Computed values

When Ba2HfBiO6 [C2/m] is calculated with GGA-PBEsol, the average distance from the Ba site to its 8 nearest neighbors is 2.907 Å.